Calculated properties

Calculations on an oxygen atom occupying a nitrogen lattice site (O$_{N}$) in orthorhombic KCNS (space group Pbcm, #57) (1 in 8) with r2SCAN yield an a-axis length of 6.713 angstrom, a b-axis length of 6.659 angstrom, a c of 7.502 angstrom, an average distance from the dopant site to its nearest neighbor of 1.223 angstrom and a ΔV/V (per-atom volumes) of -0.042 %.
With PBE, we obtain for tetragonal Pb$_{2}$TeSe (space group P4/mmm, #123) an alloy formation enthalpy from the Fm$\bar{3}$m parent compounds PbTe and PbSe of 31.55 meV atom⁻¹.
Experimentally, LiBiO3 (Pccn) has an optical gap of 1.63 eV (diffuse reflectance). With PBE+D3(BJ), we obtain for LiBiO3 (space group R-3c) a computed direct gap E$_{g}$,dir of 0.652 eV.
Calculations on orthorhombic W$_{5}$Mo(010) (space group Cmmm, #65) (6.7 Å film) with optB88-vdW yield an electronic density of states near the Fermi level (within about 0.2 eV) of 0.947 states/eV per atom.
Calculations on the (001) surface of hübnerite (WMnO4) (10.0 Å thick film) with PBE+U (remark: doubtful: it includes the strain energy of another functional's geometry) yield a surface formation energy of 0.88 J/m².
Calculations on rhombohedral Mg$_{6}$TeSeO$_{12}$ (space group R$\bar{3}$, #148) with MACE-MPA-0+D3(BJ) (machine-learned potential) yield an isotropic shear modulus μ (Hill approximation) of 74.22 GPa, an E$_{VRH}$ of 189.2 GPa, an elastic tensor component C$_{11}$ of 250.4 GPa, an elastic tensor component C$_{12}$ of 91.83 GPa, an elastic tensor component C$_{13}$ of 88.00 GPa and an elastic tensor component C$_{33}$ of 224.0 GPa.
Calculations on a neutral hydrogen interstitial defect (H$_{i}$) in α-SnO (space group P4/nmm, #129) (under -0.75% of biaxial strain in the (001) plane, 32-atom cell) with PBE+D3(BJ) yield an electronic density of states near the Fermi level (within about 0.4 eV) of 0.075 states/eV per atom.
Calculations on NaAgF2 (space group P4/mmm) with PBEsol yield a cell volume per atom of 14.0 Å³/atom.
Calculations on a neutral vacancy on the nitrogen sublattice (V$_{N}$) (site 2 of 3) in rhombohedral Hf$_{3}$Zr$_{2}$N$_{5}$ (space group R$\bar{3}$m, #166) (30-atom cell) with r2SCAN+SOC yield an electronic density of states near the Fermi level (within about 0.4 eV) of 0.325 states/eV per atom.
Calculations on Cu3Ni3SeS5 (space group P3m1) with r2SCAN yield an electronic density of states near the Fermi level (within about 0.4 eV) of 0.522 states/eV per atom and an alloy formation enthalpy from the P3m1 parent compounds CuNiS$_{2}$ and CuNiSe$_{2}$ of 14.02 meV atom⁻¹.
With r2SCAN, we obtain for a bromine atom occupying a sulfur lattice site (Br$_{S}$) (site 4 of 4) in triclinic Sn$_{2}$S$_{2}$SeTe (space group P1, #1) (1 in 8) (remark: doubtful: it includes the strain energy of another functional's geometry) a substitutional energy of -0.36 eV.
Calculations on orthorhombic CoNi$_{2}$Si$_{6}$(001) (space group Immm, #71) (22.7 Å film) with PBE yield a workfunction of 4.80 eV.